DFT results

YbCoIn5 [P4/mmm, #123] by r2SCAN → 5s orbital population per In atom (occupied states) 1.0, occupied In 5s band center relative to the Fermi level -5.66 eV, 5p orbital population per In atom (occupied states) 2.0, occupied In 5p band center relative to the Fermi level -3.23 eV
MnFe2SnC [C2/m, #12] by r2SCAN → plasma frequency 2.15 eV, r.m.s. Fermi speed 2.80 ×10⁵ m/s, product of resistivity and mean free path 32.8 ×10⁻¹⁶ Ω m², minimum plasma frequency 1.82 eV, highest plasma frequency ωp in any direction 2.37 eV, resistivity × MFP along the best axis 26.8 ×10⁻¹⁶ Ω m²
AcCuAsH [P3m1, #156] by r2SCAN → electron effective mass mn* (density of states) 0.24 mₑ, effective density of states for electrons at T = 300 K 3e+18 cm^-3, E_CB2 − E_CB1 2.73 eV, effective mass of holes 0.27 mₑ, hole density-of-states effective mass 0.53 mₑ, Nv at 300 K 9.6e+18 cm^-3
NiCoO3 [P-1, #2] by r²SCAN+U → hull distance 65 meV/atom, density 6.02 g/cm3
C13H15N5O2S [P-1, #2] by r²SCAN+rVV10 → average C Bader charge 0.45 e, average H Bader charge 0.14 e, average O Bader charge -1.20 e, average N Bader charge -1.10 e, average S Bader charge 0.06 e
Sr2Ag5Ga4 [Fmmm, #69] by r2SCAN → density of states at the Fermi energy 0.38 per eV per atom
UNp2F11 [Ibam] by r²SCAN+U → magnetic moment per atom 0.64 μB/atom
Ba6BiPo2I3 [C2/m, #12] by r²SCAN+rVV10 → 5p orbital population per Ba atom (occupied states) 6.0, occupied Ba 5p band center relative to the Fermi level -15.09 eV, 6s orbital population per Bi atom (occupied states) 1.8, occupied Bi 6s band center relative to the Fermi level -10.57 eV, 6p orbital population per Bi atom (occupied states) 5.0, occupied Bi 6p band center relative to the Fermi level -2.05 eV
Fe3P6O20 [C2221] by r²SCAN+U → electron effective mass along the c axis 9.8 mₑ, electron mass parallel to the a-axis 35 mₑ
LaAuCd2 [Cmcm, #63] by r2SCAN → average La Bader charge 1.48 e, average Au Bader charge -1.19 e, average Cd Bader charge -0.15 e
Na2GaCrF8 [Cmmm] by r²SCAN+U → average Bader volume of Na 7.7 Å³, average Bader volume of Ga 6.8 Å³, average Bader volume of Cr 7.8 Å³, average Bader volume of F 14.9 Å³
Er2Ni2Pb [Cmmm, #65] by r2SCAN → average Bader volume of Er 16.4 Å³, average Bader volume of Ni 17.6 Å³, average Bader volume of Pb 32.3 Å³